Calculated properties

At the r2SCAN + SOC level, electrons in FeGeSe (space group P21/c) (remark: The undoped crystal's own electrons and holes change the coefficient by 10 μV/K or more up to 10¹⁹ per cm³ at 600 K and up to 10²⁰ at 900 K, and the second set's often at heavier doping and lower temperature too. Those values hang on the gap, and on giving electrons and holes the same relaxation time. r2SCAN usually makes a gap too narrow) shows a thermopower S with 1e+18 carriers/cm³ at 900 K of -148 uV/K, a thermopower S with 1e+19 carriers/cm³ at 900 K of -167 uV/K, a thermopower S with 1e+20 carriers/cm³ at 900 K of -264 uV/K and a thermopower S with 1e+21 carriers/cm³ at 900 K of -176 uV/K.
At the HSE06 level, n-type carriers in tetragonal neodymium oxytelluride (space group No. 139) shows a thermopower S with 1e+18 carriers/cm³ at 900 K of -773 uV/K, a thermopower S with 1e+19 carriers/cm³ at 900 K of -575 uV/K, a thermopower S with 1e+20 carriers/cm³ at 900 K of -376 uV/K and a thermopower S with 1e+21 carriers/cm³ at 900 K of -170 uV/K.